Calculated properties

vacancy on the Si site near the interface of SiO2 on the polar faces of 4H-polytype SiC, model 4, 6.4 Å deep in 4H-SiC from interface 2, SiO2 on the (000-1) C face, 4-fold C-coordinated site / DFT-HSE06 (remark: one site in one model; this method missed its lab check) / vertical (-2 → -3) level relative to the valence band maximum of 4H-SiC: 3.17 eV / E_relax after vertical transition (-2 → -3): 0.36 eV / vertical (-3 → -2) level relative to the valence band maximum of 4H-SiC: 2.48 eV / E_relax after vertical transition (-3 → -2): 0.33 eV / ΔQ between the relaxed geometries of charge states -2 and -3: 0.9 amu^½ Å